DFT results

crystal  system  functional  remark  quadrupole coupling C_Q of ¹¹⁵In [MHz]
amorphous InGaZnO4 (cooled at 270 K/ps)  In atom (bonded to 6 O at 2.12 to 2.35 Å), defect-free, quenched sample 3  LAK on r2SCAN geometries  such values missed their lab check, which had only other elements; a learned potential made the glass; the sign means little, as η is near 1  155